crystal  symmetry  system  theory  remark  result  measured
CuAgSO4  I-4  -  r²SCAN  -  average electron effective mass 0.55 m_0  -
CsMgCuSe2  Cmme  -  GGA-PBEsol  -  static dielectric constant 9.5  -
H4K4SSe2Te  Cm  -  r2SCAN+D3(BJ)-ATM+SOC  -  enthalpy of formation -0.81 eV atom⁻¹  -
Cu2Ti3  I4/mmm  at 4 GPa  optPBE-vdW  -  N(E) within ~0.2 eV of E_F 1.064 states/eV per atom  -
Ag2AlSbTe4  I-4  -  r²SCAN  without LO-TO splitting  highest Γ-point phonon frequency 286 cm-1  -
Pd7Co  Fm-3m  -  r²SCAN  -  N(E) within ~0.2 eV of E_F 0.928 states/eV per atom; spin polarization P close to the Fermi level -60.61 %; maximum local spin moment 2.394 μB  -
GeIrTi  P-6m2  +1.5% uniaxial strain along [0001]  HSE  -  N(E) within ~0.2 eV of E_F 0.554 states/eV per atom; average electron speed at the Fermi level 5.065 10⁵ m/s; strain energy 2.977 meV/atom; stress along the uniaxial loading direction (positive for tension) 4.571 GPa  -
Ag2MgSe4Sn  I-42m  -  GGA-PBEsol  -  enthalpy of formation -0.44 eV atom⁻¹  -
ordered In0.75Ga0.25P0.25Sb0.75  R3m  -  MS0  -  enthalpy of formation -0.12 eV atom⁻¹  -
CN4Nb5  P-6m2  -  r²SCAN  -  enthalpy of formation -1.14 eV atom⁻¹  -
In2Ga3As2Sb3  R3m  -  HSE  -  enthalpy of formation -0.26 eV atom⁻¹  -
ordered Sc0.25Ga0.5Al0.25N  Pmm2  +1% uniaxial strain along [100]  r²SCAN  -  strain energy 0.893 meV/atom; stress along the uniaxial loading direction (positive for tension) 2.503 GPa  -
Br6KNaTe  P312  +0.5% uniaxial strain along [11-20]  DFT-LDA  -  strain energy 0.014 meV/atom; stress along the uniaxial loading direction (positive for tension) 0.026 GPa  -
Co2CuNb3  P-3m1  -  AM05  -  N(E) within ~0.2 eV of E_F 0.855 states/eV per atom  -
Au5LaZn  I-4m2  -  PET-OMat-S (machine-learned potential)  -  isotropic shear modulus μ (Hill approximation) 18.38 GPa; polycrystalline Young's modulus (Hill) 52.08 GPa; elastic stiffness coefficient c11 120.7 GPa; elastic stiffness coefficient c12 106.9 GPa; elastic stiffness coefficient c13 76.98 GPa; elastic stiffness coefficient c33 172.8 GPa  -
AsNaSe2  R-3m  -  GGA-PBEsol  -  min. optical phonon freq. at Γ (imag. as negative) 89.31 cm-1; average ε_∞ 14.32; average lattice thermal conductivity at 300 K 1.795 W m⁻¹ K⁻¹; κ_L (⊥ c, 300 K) 2.113 W m⁻¹ K⁻¹; c-axis lattice thermal conductivity at 300 K 1.161 W m⁻¹ K⁻¹; average κ_L at 300 K (isotopically pure) 1.803 W m⁻¹ K⁻¹  -
O6SrTa2  C2/m  -  r2SCAN+D3(BJ)+SOC  -  calculated band gap E_g 4.69 eV  O6SrTa2 (orthorhombic, Pnma): band gap 4.4 eV
CdAu5Al  P4/mmm  -  r2SCAN+SOC  -  volume per atom 18.0 Å³ per atom  -
Ti2PtNiGe2  R3m  -2% uniaxial strain along [0001]  SevenNet-l3i5 (machine-learned potential)  -  strain energy 3.042 meV/atom; stress along the uniaxial loading direction (positive for tension) -2.939 GPa  -
ordered Mg0.5Cd0.5S  R3m  -  r²SCAN  -  calculated lowest direct bandgap 2.425 eV  -
Ti2TaW3  Cmmm  -  r²SCAN  -  mass per unit volume 14.14 g/cc; mean distance to the closest neighbouring atom 2.734 Å; length of lattice vector a 4.508 Å; lattice parameter b 13.52 Å; c-axis length 3.193 Å; W-site bond length averaged over the 8 nearest neighbours 2.762 Å  -
HfSb2  P4/nmm  -  optB88-vdW  -  N(E) within ~0.2 eV of E_F 0.389 states/eV per atom  -
ordered Ca2NCl0.5I0.5  P-6m2  -2% uniaxial strain along [11-20]  PET-OMat-S (machine-learned potential)  -  strain energy 2.934 meV/atom; stress along the uniaxial loading direction (positive for tension) -2.256 GPa  -
HfP2Sn3Zr4  Fmmm  -  HISS  without LO-TO splitting  highest Γ-point phonon frequency 517 cm-1  -
Al3MnRh2  P4/mmm  +1.5% biaxial strain in the (001) plane, other dimensions held  HSE  -  magnetic moment 0.54 μ_B/atom  -
CsLiZnS2  C2/c  -  mBEEF  -  average electron effective mass 0.34 m_0  -
KMg4Sb3  R-3m  +3% biaxial strain in the (0001) plane, other dimensions held  MACE-MPA-0+D3(BJ) (machine-learned potential)  without LO-TO splitting  highest Γ-point phonon frequency 282 cm-1  -
Ba2FInO3  P4/nmm  -  HSEsol  -  calculated lowest direct bandgap 4.622 eV  -
InO2Sc  C2/m  -  GGA-PBEsol  -  volume per atom 15.2 Å³ per atom  -
BaIrO6Sn  P312  -  HSE  not the ground state; without LO-TO splitting  highest Γ-point phonon frequency 731 cm-1  -
BInTa3  Pm-3m  -  GGA-PBEsol  without LO-TO splitting  highest Γ-point phonon frequency 715 cm-1  -
BGaP2  P3m1  -  GGA-PBEsol  doubtful: the gap is so narrow that the bands may be inverted  directionally averaged hole effective mass (harmonic mean) 0.320 m_0  -